Calculated properties

Within r2SCAN, the Pt-O pair (Pt on Ni's site and O off-centre on a vacant Ni site) in NiSi in Pnma (MnP-type structure, 96-site supercell) (remark: not checked against measurements; may include binding to the vacancy beside O; the interaction reaches far, so further shells and periodic images may matter) is found to have an Eb of the most stable configuration found (Eb > 0 for attraction) of 0.152 eV.
Within binary-encounter-Bethe (BEB) theory on G0W0 levels//ωB97X-D3(BJ), gaseous SeOF2 (name: difluorooxoselenium) (remark: not checked against measurements) is found to have an electron energy at the peak of the ionisation cross section of 102 eV.
A Li-for-Zn substitution complexed with a Sn-for-In substitution in InGaZnO₄ in P2/m (ordered cation arrangement, at the In site with 6 O nearest neighbours, mean distance 2.19 Å, net magnetization 2 μB in charge state +2 and 1 μB in charge state +1) was studied in HSE06 + one-dimensional multiphonon theory (remark: the pair isn't bound at some charges; one charge would lose its carrier to a band; from an extrapolated curve; other routes probably dominate; such values missed their lab check badly, and real capture can be far faster), where its direct multiphonon-emission cross section for conduction-band electron capture at 300 K, q = +2 equals 1.1e-23 cm², its direct multiphonon-emission cross section for conduction-band electron capture at 450 K, q = +2 equals 3.4e-22 cm², its direct multiphonon electron capture coefficient at 300 K for the defect in charge state +2 equals 2.5e-16 cm³/s and its Ea of the electron capture cross section around 300 K, defect initially in charge state +2 equals 0.21 eV.
Within r2SCAN, interstitial W in amorphous Si₄O₅N₂ (q = +2, EF = Eg/2 above the VBM, average of the lowest-energy sites of all cells) (remark: not checked against measurements; a learned potential made the glass) is found to have a solution energy relative to bulk W of 5.97 eV and a solution energy with a gas-phase W atom as reference of -1.96 eV.
Within HSE06, a Cr-for-Al substitution in rhombohedral LaAlO₃ in R3̄c (lowest-energy structure taken separately for each charge) (remark: rough, as the host's stress is far from linear; not checked against measurements) is found to have a V_rel (q = 0) of 4.4 Å^3.
Within HSE06, an Al-for-Hf substitution complexed with a Ti-for-Hf substitution in HfZrO₄ in Pc (polar orthorhombic phase, Hf and Zr in alternate (001) planes, charge 0, spin 1/2, about C1 symmetry, nucleus: O with 1 Al at 1.87 Å, 1 Zr at 2.25 Å and 1 Ti at 2.71 Å, with the most spin) (remark: a lower, rearranged state exists) is found to have a ¹⁷O HFC principal value Aii (lowest in magnitude) of 65.0 MHz, an intermediate-magnitude principal value of the ¹⁷O hyperfine tensor of 65.7 MHz, a principal component of A(¹⁷O) with the largest absolute value of -275 MHz and a core-polarisation term of the isotropic ¹⁷O HFCC of 97.8 MHz.
Within HSE06, O on As's site in zinc-blende GaAs in F-43m (net spin 1 μB at charge 0 and 0 μB at charge -1) (remark: one charge is never the lowest (negative U)) is found to have a mass-weighted structural difference ΔQ = (Σ mi ΔR_i²)^½ between charge states 0 and -1 of 10.60 amu^½ Å and a largest shift in atomic position between the relaxed 0 and -1 charge states of 0.99 Å.
An O atom (neighbours Ga at 1.82 Å (which has 4 O), Ga at 1.85 Å (4 O), Ga at 1.95 Å (5 O)) in a-Ga-Zn-O (cation ratio Ga:Zn = 5:1) (quenched structure 1, no defects, broadening of 1 eV, energy axis shifted so the ZnO peak matches experiment) was studied in r2SCAN with half a core hole (remark: such values missed their lab check; a learned potential made the glass), where its onset energy of the oxygen K-edge NEXAFS spectrum at the 0.25 Mb level equals 533.40 eV, its center of gravity of the O K-edge absorption from 528 to 548 eV equals 539.60 eV, its E_peak (O K-edge XAS, peak 1 of 3) equals 535.5 eV, its O K-edge XAS peak position (peak 2 of 3) equals 538.6 eV and its energy of the 3rd of 3 absorption maxima at the oxygen K edge equals 541.1 eV.
ordinary-density a-SiO₂ from a bond-switching model, with one extra Rh atom (in charge state +1, mean value across supercells) was studied in r2SCAN (remark: the glass is a bond-switching model), where its Bader charge on the rhodium (Rh) atom before migration equals 0.76 e, its total magnetization at the starting point of the migration path equals 2 μ_B, its minimum Rh–neighbour separation at the beginning of the migration path equals 2.38 Å and its strain energy of the glass in the initial state of migration equals 0.38 eV.
A Ge-for-Zr substitution complexed with a Si-for-Zr substitution in monoclinic ZrO₂ in P2₁/c (defect charge of -2) was studied in r2SCAN, where its Bader effective charge of an individual O atom at a distance of 3.0 Å from the defect center equals -1.31 e, its Bader effective charge of an individual O atom at a distance of 3.1 Å from the defect center equals -1.30 e, its Bader effective charge of an individual O atom at a distance of 3.4 Å from the defect center equals -1.53 e, its Bader effective charge of an individual O atom at a distance of 3.5 Å from the defect center equals -1.33 e, its mean QTAIM charge q(O) of 2 atoms 4.0 Å from the centre of the defect equals -1.31 e and its Bader effective charge of an individual O atom at a distance of 4.4 Å from the defect center equals -1.32 e.
Within HSE06, an As-for-Si substitution complexed with a S-for-O substitution in alpha-quartz SiO₂ (charge 0, spin 1/2, about C1 symmetry, nucleus: O with 2 Si at 1.62 Å, 2.94 Å from the atom with the most spin) is found to have a ¹⁷O HFC principal value Aii (lowest in magnitude) of -4.42 MHz, an intermediate-magnitude principal value of the ¹⁷O hyperfine tensor of -4.43 MHz, a principal component of A(¹⁷O) with the largest absolute value of -9.15 MHz and a core-polarisation term of the isotropic ¹⁷O HFCC of 1.04 MHz.
Within ωB97X-D3(BJ), the metathesis reaction RuCl₄ + GeH₄ → RuHCl₃ + GeH₃Cl in the gas phase (remark: a ground state's spin is unsure) is found to have a Ru-H bond length in the first product (bond formed by the reaction) of 1.52 Å, a first-product Mayer bond order for the newly created Ru–H bond of 0.95 and a Hirshfeld charge q(Ru) in the first product of 0.44 e.
A F-for-O substitution complexed with a Si-for-La substitution in hexagonal La₂O₃ (charge +2, at a 6-fold site of O, Cs symmetry, local vibrational mode: the 3rd highest of 4, mostly of atoms other than the defect's Si and F) was studied in r2SCAN (remark: its lab check passed, but had no case like this), where its change in harmonic wavenumber when the defect's silicon-28 atom is replaced by silicon-30 equals -0.8 cm^-1 and its harmonic wavenumber shift Δν for ¹⁸O-for-¹⁶O substitution at one oxygen atom 1.68 Å from the defect's silicon equals -10.8 cm^-1.
An N atom (in a molecule with no bond to the surface; bonded to H, C and Si; one of 2 alike) of intact adsorbed SiH2(NHtBu)2 on β-Si3N4(0001) with 6.0 NH2 and 6.0 NH per nm² (coverage 0.67 per nm²) was studied in r2SCAN+rVV10, where its N–H bond length equals 1.01 Å, its N–C bond length equals 1.47 Å, its N–Si bond length equals 1.71 Å and its height along the surface normal, measured from the adsorbate-free slab's topmost heavy atom equals 2.8 Å.
Within G0W0@ωB97X-D3(BJ)//ωB97X-D3(BJ), gaseous SiCl3(NiPr2) (name: trichloro(diisopropylamino)silane) is found to have an electron binding energy of occupied level 13, numbered downward from the highest with degenerate levels taken together of 14.4 eV, an electron binding energy of occupied level 14, numbered downward from the highest with degenerate levels taken together of 15.1 eV, an electron binding energy of occupied level 15, numbered downward from the highest with degenerate levels taken together of 15.3 eV, an electron binding energy of occupied level 16, numbered downward from the highest with degenerate levels taken together of 16.0 eV, an electron binding energy of occupied level 17, numbered downward from the highest with degenerate levels taken together of 16.8 eV and an electron binding energy of occupied level 18, numbered downward from the highest with degenerate levels taken together of 17.4 eV.
Within HSE06, an As vacancy with added 2 H near the interface of Al2O3 on As-terminated GaAs(001) (0.7 Å into the GaAs from interface 1, the upper As-terminated (001) face of GaAs against Al2O3) (remark: one site in one model; includes a wider rearrangement of the stack; the defect moves or rebonds away from this site; not checked against measurements) is found to have a binding energy (positive if bound) relative to 2 separate atoms of interstitial H 7.3 Å into the GaAs (Fermi level at mid-gap of GaAs) of 3.76 eV and a binding energy (positive if bound) relative to 2 separate atoms of interstitial H 7.3 Å into the GaAs (Fermi level at the CBM of GaAs) of 3.35 eV.
Within DD-PBE0 on HSE06 geometries, Ca on Ga's site next to Fe on Ga's site in wurtzite GaN in P63mc (charge 0, spin 2, about Cs symmetry, nucleus: Ga with 4 N at 1.94 to 1.98 Å, 3.17 Å from the atom with the most spin) is found to have a ⁶⁹Ga quadrupole coupling constant of 10.0 MHz and a Voronoi spin population of the atom of 0.011 electrons.
Within r2SCAN, Pt on Si's site next to S on Si's site in diamond cubic Si in Fd-3m (charge -2, C1 symmetry, local vibrational mode: the highest of 2, an asymmetric Si-S-Si stretch) is found to have a harmonic frequency ω of 592 cm^-1, a harmonic mode frequency ω (64-site supercell, Brillouin zone sampled at one point) of 590 cm^-1 and a harmonic frequency with ³⁴S substituted for the defect's ³²S of 584 cm^-1.
Within RPBE, ZnO in P6₃mc (wurtzite, uniaxial compression along [21̄1̄0], all other stress components relaxed) (remark: past the first instability in r2SCAN) is found to have a compressive load per unit instantaneous area at 26% axial shortening of 60.8 GPa, a compressive load per unit instantaneous area at 28% axial shortening of 73.0 GPa and a compressive load per unit instantaneous area at 30% axial shortening of 87.8 GPa.
the gas-phase ion-pair formation e⁻ + SiCl(NMe2) → SiCl⁻ + NMe2⁺ (rearranged) + e⁻ was studied in B2GP-PLYP-D3(BJ)//ωB97X-D3(BJ) (remark: not checked against measurements), where its thermodynamic energy threshold E_thr at 0 K equals 8.62 eV.
Within HSE06 + transition-state theory with a kT/h prefactor, a Ga dangling-bond centre with two As and one O neighbours near the interface of Al₂O₃ and cation-terminated In₀.₅Ga₀.₅As(001) (0.5 Å into the In0.5Ga0.5As from interface 2, the lower cation-terminated (001) face of In0.5Ga0.5As against Al2O3, total charge -1, reaction: Ga-H → H in one of that atom's back bonds) (remark: one path at one site in one model; the bonds that change differ from those named; not checked against measurements) is found to have a base-10 logarithm of the zero-point-corrected forward rate in s⁻¹ at 125 °C of -3.0, a base-10 logarithm of the zero-point-corrected forward rate in s⁻¹ at 400 °C of 3.7, a common logarithm of the zero-point-corrected back-reaction rate in s⁻¹ at 125 °C of 8.2 and a common logarithm of the zero-point-corrected back-reaction rate in s⁻¹ at 400 °C of 10.3.
Within r2SCAN, an O vacancy near the interface of Al2O3 on Si(001) (6.7 Å into the amorphous Al2O3 from interface 1, the upper (001) face of Si against Al2O3, total charge +1, reaction: H in the O vacancy → the vacancy + H on a nearby anion) (remark: one path at one site in one model; not checked against measurements) is found to have a forward reaction barrier of 2.37 eV, a barrier height for the reverse reaction of 0.21 eV and a total-energy change from initial to final state of 2.16 eV.
the aqueous cleavage of the Si-O bond of SiF3-OSiH3 (a cluster model of SiO2) by F⁻ (1 further explicit water, etchant at 1 mol/L, associative path) was studied in DLPNO-CCSD(T)/CBS//B3LYP-D4 plus ωB97M-V/SMD solvation (remark: this method missed its lab check; with so few waters the separated reactants lie too high, so the etchant seems too reactive), where its Gibbs free energy of the fourth transition state (Si-O bond cleavage) relative to the separated reactants at 25 °C equals -29.1 kJ mol⁻¹ and its relative free energy of the product complex (PC) at 25 °C, with the sum of the isolated reactants set to zero equals -63.9 kJ mol⁻¹.
MoO₃(ads) on Mo(321) (periodic surface cell of 1.11 square nanometres) was studied in optB88-vdW//rev-vdW-DF2 (remark: not checked against measurements), where its mean adsorption energy (per adsorbate, negative for favorable adsorption) at a surface density of 0.9 nm⁻² equals -7.35 eV, its mean adsorption energy (per adsorbate, negative for favorable adsorption) at a surface density of 3.6 nm⁻² equals -7.41 eV, its mean adsorption energy (per adsorbate, negative for favorable adsorption) at a surface density of 7.2 nm⁻² equals -5.72 eV and its mean adsorption energy (per adsorbate, negative for favorable adsorption) at a surface density of 8.1 nm⁻² equals -5.40 eV.